Simulation summary

Calculations on titanium substituting for hafnium (TiHf) in hafnium tantalum niobium carbide Hf2Ta3Nb3C8 (space group C2/m) (1 out of 4) with r2SCAN yield an electronic DOS in a window of about ±0.4 eV centered on the Fermi energy of 0.306 states/eV per atom.

Calculations on a neutral magnesium vacancy defect (VMg) (site 1 of 2) in Mg3Ga intermetallic (space group Pmmn) (32-atom host supercell) with OFR2 yield an electronic DOS in a window of about ±0.4 eV centered on the Fermi energy of 0.350 states/eV per atom.

With LDA, we obtain for Hf substituting for Zr in ZrTi2AgN (space group P4/mmm) (12.5% Hf) an electronic DOS in a window of about ±0.4 eV centered on the Fermi energy of 0.828 states/eV per atom.

Calculations on the zirconium titanium tantalum silicide ZrTiTa2Si8 (space group Pmm2) with HSE06 yield an electronic DOS in a window of about ±0.4 eV centered on the Fermi energy of 0.324 states/eV per atom.

With TM, we obtain for a neutral oxygen interstitial defect (O(i)) in W4Cr5 intermetallic (space group I4/mmm) (27-atom host supercell) an electronic DOS in a window of about ±0.4 eV centered on the Fermi energy of 0.735 states/eV per atom.

Calculations on WReTe4 (space group P-1) with HSE06+D3(BJ) yield an electronic DOS in a window of about ±0.4 eV centered on the Fermi energy of 0.217 states/eV per atom.

Calculations on a neutral lithium vacancy defect (VLi) in LiZr3 intermetallic (space group I4/mmm) (32-atom host supercell) with optB88-vdW yield an electronic DOS in a window of about ±0.4 eV centered on the Fermi energy of 1.087 states/eV per atom.

With PBEsol, we obtain for a neutral magnesium antisite on the germanium site (MgGe) in magnesium scandium germanide Mg2ScGe (space group P4/mmm) (32-atom host supercell) an electronic DOS in a window of about ±0.4 eV centered on the Fermi energy of 0.408 states/eV per atom.

Calculations on calcium substituting for strontium (CaSr) (site 2 of 2) in Sr2ZnAl3 intermetallic (space group Cm) (1 out of 8) with r2SCAN+SOC yield an electronic DOS in a window of about ±0.4 eV centered on the Fermi energy of 0.402 states/eV per atom.

With HSE06, we obtain for vanadium substituting for titanium in Ti4CrGa3 intermetallic (space group I4/mmm) (1 out of 16) an electronic DOS in a window of about ±0.4 eV centered on the Fermi energy of 0.526 states/eV per atom.

With r2SCAN+rVV10+SOC, we obtain for YGa6 (space group P4/nbm) an electronic DOS in a window of about ±0.4 eV centered on the Fermi energy of 0.181 states/eV per atom.

Calculations on gallium substituting for silicon (GaSi) (site 3 of 5) in Sn6GeSi5 (space group Pm) (1 out of 10) with HISS yield an electronic DOS in a window of about ±0.4 eV centered on the Fermi energy of 0.140 states/eV per atom.

Calculations on Au substituting for Ni (site 1 of 2) in Ni2CuAl (space group I-4m2) (1 in 16) with AM05 yield an electronic DOS in a window of about ±0.4 eV centered on the Fermi energy of 0.694 states/eV per atom.

With HSE12, we obtain for the lanthanum scandium palladium oxide La2ScPdO6 (space group C2/m) an electronic DOS in a window of about ±0.4 eV centered on the Fermi energy of 0.234 states/eV per atom.

Calculations on Zn substituting for Ga in Mo2GaC MAX phase (space group P63/mmc) (1 in 8) with r2SCAN yield an electronic DOS in a window of about ±0.4 eV centered on the Fermi energy of 0.541 states/eV per atom.

With PBEsol, we obtain for substitutional zinc (ZnGe) in diamond-cubic germanium (1 out of 54) an electronic DOS in a window of about ±0.4 eV centered on the Fermi energy of 0.107 states/eV per atom.

Calculations on a neutral palladium vacancy defect (VPd) (12-fold site) in Pd6Sb2P (space group P31m) (27-atom host supercell) with PBEsol yield an electronic DOS in a window of about ±0.4 eV centered on the Fermi energy of 0.514 states/eV per atom.

With PBEsol, we obtain for a neutral titanium vacancy defect (VTi) (site 1 of 2) in Ti3C2O (space group C2/m) (36-atom host supercell) an electronic DOS in a window of about ±0.4 eV centered on the Fermi energy of 0.292 states/eV per atom.

Calculations on palladium substituting for platinum (PdPt) (site 1 of 3) in barium platinum gallium antimonide Ba2Pt4Ga3Sb (space group C222) (1 out of 12) with r2SCAN yield an electronic DOS in a window of about ±0.4 eV centered on the Fermi energy of 0.392 states/eV per atom.

Calculations on lutetium substituting for hafnium (LuHf) (site 2 of 4) in Hf4S3Se4Te (space group P3m1) (1 out of 12) with PBEsol yield an electronic DOS in a window of about ±0.4 eV centered on the Fermi energy of 0.171 states/eV per atom.

Calculations on Mg9La17Y intermetallic (space group I4mm) with WC yield an electronic DOS in a window of about ±0.4 eV centered on the Fermi energy of 1.236 states/eV per atom.

Calculations on mercury substituting for gallium (HgGa) in LaCu2Ga3 intermetallic (space group P6/mmm) (1 out of 18) with HSE06 yield an electronic DOS in a window of about ±0.4 eV centered on the Fermi energy of 0.261 states/eV per atom.

Calculations on Fe3Pt13 (space group Amm2) with r2SCAN yield an electronic DOS in a window of about ±0.4 eV centered on the Fermi energy of 0.853 states/eV per atom, a spin polarization near E_F of -23.27 % and a maximum local spin moment of 3.410 μ_B.

With r2SCAN, we obtain for the neutral yttrium self-interstitial (Y(i)) in yttrium aluminum sulfide Y4AlS3 (space group Cmmm) (32-atom host supercell) an electronic DOS in a window of about ±0.4 eV centered on the Fermi energy of 0.394 states/eV per atom.